DFT results

## B on Si's site with added H near the interface of HfO2 on Si(001), 0.0 Å into the amorphous HfO2 from interface 1, the upper (001) face of Si against HfO2
HSE06 results
remark: one site in one model; the passivant doesn't stay bonded at the defect; this method missed its lab check
isotropic Si-29 hyperfine coupling of the atom with the most spin (charge state -1): -206.1 MHz

## an O vacancy with added H near the interface of SiO2 on the polar faces of 4H-SiC, 3.1 Å into the amorphous SiO2 from interface 1, the Si face, (0001), of 4H-SiC against SiO2
HSE06 results
remark: one site in one model; the passivant doesn't stay bonded at the defect; this method missed its lab check
isotropic Si-29 hyperfine coupling of the atom with the most spin (charge state +2): -1177.2 MHz

## V_Si near the interface of HfO2-capped SiO2 on Si(110), 0.6 Å into the Si from interface 4, the lower (110) face of Si against SiO2, at a site bonded to 1 O + 3 Si
HSE06 results
remark: one site in one model; this method missed its lab check
isotropic Si-29 hyperfine coupling of the atom with the most spin (charge state +1): -416.9 MHz